Task: estimate the r2SCAN result for Zr4BN3 (space group Pm-3m) (P = 6 GPa).
Answer: theoretical VBM–CBM gap 0.00 eV

Task: estimate the HSE06 result for VNbHf2O8F2 (space group Cm).
Answer: theoretical VBM–CBM gap 4.76 eV

Q: What does r2SCAN give for BiLuO3 (space group R3c)?
A: The theoretical VBM–CBM gap is 3.49 eV.

Q: What does HSE06 give for Ru9Ni (space group P-6m2) (-3.6% biaxial strain in the (0001) plane)?
A: The theoretical VBM–CBM gap is 0.00 eV.

Task: estimate the HSE06 result for TaTiVO6 (space group P42nm).
Answer: theoretical VBM–CBM gap 2.50 eV

Q: What does PBEsol0 give for LaMoN3 (space group P21/m) (+2% biaxial strain in the (001) plane)?
A: The theoretical VBM–CBM gap is 3.09 eV.

Q: What does GFN1-xTB (tight binding) give for ScB3N4 (space group Cm)?
A: The theoretical VBM–CBM gap is 0.19 eV.

Task: estimate the HISS+SOC result for C6H8As2 (space group P21/c).
Answer: theoretical VBM–CBM gap 2.02 eV

Q: What does PBEsol give for SnHgS (space group P21/m)?
A: The theoretical VBM–CBM gap is 0.00 eV.

Q: What does PBE0 give for AlBa2GeP (space group P21/m) (same cell size and shape as Ba2AlSnP)?
A: The theoretical VBM–CBM gap is 1.46 eV.

Q: What does r2SCAN give for Ta7Zr (space group P4/mmm)?
A: The theoretical VBM–CBM gap is 0.00 eV.

Task: estimate the DD-RSH-CAM result for PdCs2H6 (space group Fm-3m).
Answer: theoretical VBM–CBM gap 6.14 eV

As measured, unstrained FeB (Pnma) has a band gap of 0 eV (a metal, no gap).
Task: estimate the WC result for FeB (space group P-6m2) (+0.75% uniaxial strain along [1-100]).
Answer: theoretical VBM–CBM gap 0.00 eV

In experiments on unstrained NiSi (Pnma), the band gap is 0 eV (metallic, no gap).
Q: What does optPBE-vdW give for NiSi (space group Pmmn) (shear strain of +3.6% between the [010] and [100] directions)?
A: The theoretical VBM–CBM gap is 0.00 eV.

Task: estimate the HSE06 result for AlCr2YO6 (space group R3) (R3 chemical order, 62% hetero-pairs) (remark: not the ground state).
Answer: theoretical VBM–CBM gap 4.33 eV

Q: What does DD-RSH-CAM give for Mg4Zn4S7Se (space group P3m1) (+3% biaxial strain in the (10-10) plane)?
A: The theoretical VBM–CBM gap is 3.34 eV.